* TlSe-type InGaSe2 in I4/mcm, (100) surface, 12.2 Å film: PBEsol+D3 density of electronic states g(E) within roughly 0.2 eV on either side of the Fermi level 0.164 states/eV per atom
* Ni7Cu2 in P-62m, (10-10) surface, 11.7 Å film: BEEF-vdW density of electronic states g(E) within roughly 0.2 eV on either side of the Fermi level 1.526 states/eV per atom, electron spin polarization in an energy window around EF -77.50 %, largest on-site spin moment 0.708 Bohr magnetons
* Sc2GaSn3 in I41/amd, (001) surface, 7.5 Å film: r2SCAN meta-GGA density of electronic states g(E) within roughly 0.2 eV on either side of the Fermi level 0.724 states/eV per atom
* Au3Cu2, (001)-cut slab, thickness ≈ 13 Å, indexed as {111} in the underlying tetragonal cell, Pd substituted for the outermost Au: HSE06 hybrid DFT density of electronic states g(E) within roughly 0.2 eV on either side of the Fermi level 0.229 states/eV per atom
* (100) Zr3SiO surface in #63, 7.0 Å thick film: r²SCAN+SOC density of electronic states g(E) within roughly 0.2 eV on either side of the Fermi level 0.656 states/eV per atom
* (11-20) ScHfN2 surface in #166, 4.8 Å thick film: HSE06 hybrid DFT density of electronic states g(E) within roughly 0.2 eV on either side of the Fermi level 0.391 states/eV per atom
* Ta8Zn, (110) film, about 14 Å thick: HSE06 hybrid DFT density of electronic states g(E) within roughly 0.2 eV on either side of the Fermi level 0.732 states/eV per atom
* (100) CoPdP surface in #129, 7.1 Å thick film: DFT-LDA (remark: doubtful) density of electronic states g(E) within roughly 0.2 eV on either side of the Fermi level 0.577 states/eV per atom